Computed values

A Ga atom (bonded to 5 O; 2.71 Å from the defect) at interstitial H (charge -1; as a hydroxyl; nearest metals Ga at 2.6 Å, Ga at 2.6 Å, Ga at 2.7 Å, Ga at 2.8 Å and Ga at 3.0 Å) in amorphous indium gallium oxide with an atomic In:Ga ratio of 1:5 was studied in LAK on r2SCAN geometries (remark: such values missed their lab check; a learned potential made the glass; metals trap two of the electrons, and in HSE06 such forms are almost never as stable as charge +1; includes a lasting rearrangement of the glass), where its NQCC C_Q for Ga-71 equals -15.7 MHz. N-for-O substitution with extra H near the interface of a-SiO2 capping a-InGaZnO4 (model 2) (6.4 Å into the a-InGaZnO4 from interface 1) was studied in HSE (remark: one site in one model; its depth differs with its charge; not checked against measurements), where its binding energy versus interstitial H 5.0 Å into amorphous InGaZnO4, positive if bound, n-type limit with EF at the a-InGaZnO4 CBM equals 0.48 eV. Within rev-vdW-DF2, an ordered monolayer of the thiol C11H22S (R-SH → RS* + H*, R = undec-10-enyl, H* on a surface anion) on clean (10-10) facet of GaN (areal density 4.06 nm⁻², 2-molecule supercell) (remark: this kind of calculation missed its lab check) is found to have a SAM thickness (uncoated surface's top atom to molecules' top atom, H atoms excluded) of 11.9 Å. Ga on As's site near the interface of Al2O3 on As-terminated GaAs(001) (6.5 Å into the GaAs from interface 2, the lower As-terminated (001) face of GaAs against Al2O3, at a site bonded to 4 Ga) was studied in TASK (remark: one site in one model; not converged with the cell's size; the same calculation in HSE06 missed its lab check), where its effective Hubbard correlation energy U of the defect at charge 0 equals 0.45 eV and its effective Hubbard correlation energy U of the defect at charge -1 equals 0.43 eV.